surface obtained by adding 7.2 Br atoms per nm² to bare Mo(110), recoil ejection of Br from the surface, outermost surface Br, 3-fold coordinated to Mo, kicked straight out along the normal, lateral cell area 0.84 nm², 0 K by r²SCAN molecular dynamics (remark: not checked against measurements; the fragment may still share charge with the slab where its flight was stopped) → outward kinetic energy left to the Br once it has escaped (estimated after a recoil of 3.983 eV) 0.00 eV